DFT results

the gas-phase electron-impact dissociative ionization GeCl₂(CO) + e⁻ → Cl⁺ + GeCl(CO) + 2e⁻ was studied in r²SCAN-D4//ωB97X-D3(BJ) (remark: not checked against measurements), where its thermochemical threshold Eth(0 K) equals 16.54 eV.
Within optB88-vdW//rev-vdW-DF2, cyclo[CH2CH2CH2CHCH] adsorbed on Al/Ir-terminated IrAl(110) (remark: the same calculation in rev-vdW-DF2 missed its lab check) is found to have an E_ads (negative if bound) of -1.32 eV and a formation energy ΔEf with respect to gaseous CH₄ and H₂ of 3.48 eV.
a pair of neutral Se and Cs atoms in vacuum (lowest state found, referenced to the free atoms) was studied in scalar-relativistic r²SCAN (remark: not checked against measurements), where its V(r = 0.3 Å) equals 10864.8 eV, its V(r = 0.35 Å) equals 7400.1 eV, its V(r = 0.4 Å) equals 5122.4 eV, its V(r = 0.45 Å) equals 3616.2 eV, its V(r = 0.5 Å) equals 2646.0 eV and its V(r = 0.6 Å) equals 1521.3 eV.
The ligand transfer F* + BCl3 → Cl* + BFCl2, which hands Cl to a top Al atom (originally bonded to 5 F) on α-AlF₃(01-12), five-coordinated site (cell area 1.92 nm²) was studied in rev-vdW-DF2//r²SCAN+rVV10 (remark: r2SCAN+rVV10 missed its lab check on barriers; a lower path may exist; the ligand ends on another atom; the saddle may be that of another motion), where its largest cumulative energy rise from any state to a later one on the reaction and desorption pathway equals 0.60 eV.